When Se4Y3 (C2/m) is calculated with r2SCAN+rVV10, the net moment is 0.00 μB/atom.
When SrMg2Zn3 (P6/mmm) is calculated with DFT-r2SCAN, the net moment is 0.00 μB/atom.
When RuAs3O7 (C2221) is calculated with DFT-r2SCAN, the net moment is 0.00 μB/atom.
We ran r2SCAN+U on Cr4Cu3O12Y (Im-3) and found that its net moment is 0.30 μB/atom.
When Ag2CaS2 (P-3m1) is calculated with r2SCAN+rVV10, the net moment is 0.00 μB/atom.
When scheelite-type Mo2NaO8Sm (I-4) is calculated with DFT-HSE06 (remark: 4f moments left out), the net moment is 0.00 μB/atom.
When Bi2Pb2SeTe4 (P-3m1) is calculated with HSE06+D3, the net moment is 0.00 μB/atom.
We ran DFT-HSE06 on HoAlO3 (Pnma) (remark: 4f moments left out) and found that its net moment is 0.00 μB/atom.